[r²SCAN+rVV10] trigonal SnNaC₆ (space group P-3m1, No. 164): density = 3.20 g/cm³, energy above competing phases = 21 meV/atom, cohesive energy = 6.40 eV/atom, states at Fermi level = 0.13 per eV per atom
[r²SCAN] monoclinic Sr₂NaBrO₆ (space group C2/m, No. 12): energy above competing phases = 72 meV/atom
[r²SCAN+rVV10] rhombohedral RuLiF₆ (space group R-3, No. 148): energy of formation = -2.36 eV/atom
[r²SCAN+rVV10] monoclinic AuAgRb₂I₆ (space group P2₁/c, No. 14): volume = 39.2 Å³/atom